Computed values

| Compound | Space group | System | Theory | Remark | Lowest plasmon energy (best-conducting or mean polarization) [eV] |
|---|---|---|---|---|---|
| LiCa2NiN2 | Pmmm | wavelength: 5000, thickness: 10 | r2SCAN, for the best-conducting or the mean polarisation | above a zero of ε1 at 1.73 eV that is too damped to count | 10.10 |
| La3AlO5 | P4/mmm, No. 123 | - | r2SCAN, for the best-conducting or the mean polarisation | - | 2.22 |
| Mo8O15N | P1 | - | r2SCAN, for the best-conducting or the mean polarisation | above a zero of ε1 at 2.11 eV that is too damped to count | 11.34 |
| Ga3GeO6 | Ia-3, No. 206 | - | r2SCAN, for the best-conducting or the mean polarisation | - | 0.89 |
| Sc3As2S | Immm, No. 71 | - | r2SCAN+rVV10, for the best-conducting or the mean polarisation | - | 1.16 |
| SrAl3 | R-3m, No. 166 | - | r2SCAN, for the best-conducting or the mean polarisation | - | 12.97 |
| Li2SiSb | P4/mmm, No. 123 | - | r2SCAN, for the best-conducting or the mean polarisation | - | 14.79 |
| Cu2AlO2 | P-3m1, No. 164 | - | r2SCAN, for the best-conducting or the mean polarisation | above a zero of ε1 at 0.40 eV that is too damped to count | 20.40 |
| NiCu3Ga4Al4 | R-3m | - | r2SCAN, for the best-conducting or the mean polarisation | above a zero of ε1 at 2.27 eV that is too damped to count | 15.08 |
| V3C8O6 | P-31m, No. 162 | - | r2SCAN, for the best-conducting or the mean polarisation | - | 1.66 |
| Cu37Ga9Si6 | P3, No. 143 | - | r2SCAN, for the best-conducting or the mean polarisation | - | 15.17 |
| Sr7LaBi6Br2 | Cm, No. 8 | - | r2SCAN+rVV10, for the best-conducting or the mean polarisation | above a zero of ε1 at 1.11 eV that is too damped to count | 11.25 |
| RbBa3Ca12Nb16O48 | Fm-3, No. 202 | wavelength: 633, thickness: 10 | r2SCAN, for the best-conducting or the mean polarisation | - | 2.07 |
| KBa5Bi6O18 | P3, No. 143 | - | r2SCAN, for the best-conducting or the mean polarisation | - | 0.60 |
| Ca2Th4P5 | I4/mmm, No. 139 | - | r2SCAN, for the best-conducting or the mean polarisation | - | 1.65 |
| Li16Cu5Al11 | I-43m, No. 217 | - | r2SCAN, for the best-conducting or the mean polarisation | - | 2.11 |
| Cr3Si-type Nb3Sb | - | - | r2SCAN, for the best-conducting or the mean polarisation | above a zero of ε1 at 0.17 eV that is too damped to count | 20.12 |
| Hf4C3Cl2 | P-3m1 | - | r2SCAN, for the best-conducting or the mean polarisation | above a zero of ε1 at 1.95 eV that is too damped to count | 21.59 |
| Mg2Hg | P6_222, No. 180 | - | r2SCAN, for the best-conducting or the mean polarisation | - | 9.77 |
| K2In2BiAs | P4mm, No. 99 | - | r2SCAN+rVV10, for the best-conducting or the mean polarisation | above a zero of ε1 at 1.49 eV that is too damped to count | 10.39 |
| perovskite CaNbO3 | - | - | r2SCAN, for the best-conducting or the mean polarisation | - | 2.08 |
| CuPdAl2O4 | R-3m, No. 166 | - | r2SCAN, for the best-conducting or the mean polarisation | above a zero of ε1 at 1.52 eV that is too damped to count | 5.44 |
| CsLiCu2Se3 | P4_2/mmc, No. 131 | - | r2SCAN, for the best-conducting or the mean polarisation | - | 1.78 |
| YHf3S6 | C2/m | - | r2SCAN+rVV10, for the best-conducting or the mean polarisation | - | 1.95 |
| (NH4)4NbW3O12 | I-4m2, No. 119 | - | r2SCAN, for the best-conducting or the mean polarisation | - | 2.10 |
| SrHf2N3 | P-3m1, No. 164 | - | r2SCAN, for the best-conducting or the mean polarisation | - | 1.92 |
| PdPt2Ga6 | P-3m1, No. 164 | - | r2SCAN, for the best-conducting or the mean polarisation | above a zero of ε1 at 2.86 eV that is too damped to count | 14.93 |
| Ho5In3Al | P63/mcm | wavelength: 633, thickness: 10 | PBEsol, for the best-conducting or the mean polarisation | above a zero of ε1 at 0.33 eV that is too damped to count | 12.81 |
| Li17Mg5Pd7Ge7Te4 | R3m | - | r2SCAN+rVV10, for the best-conducting or the mean polarisation | - | 1.99 |
| Na2Al2GeSb | P4mm, No. 99 | - | r2SCAN, for the best-conducting or the mean polarisation | - | 1.69 |
| K2AgAu2 | Imm2, No. 44 | - | r2SCAN+rVV10, for the best-conducting or the mean polarisation | above a zero of ε1 at 1.10 eV that is too damped to count | 6.27 |
| Ca2Y3Zn2N5 | I4/mmm | - | r2SCAN, for the best-conducting or the mean polarisation | above a zero of ε1 at 1.25 eV that is too damped to count | 12.72 |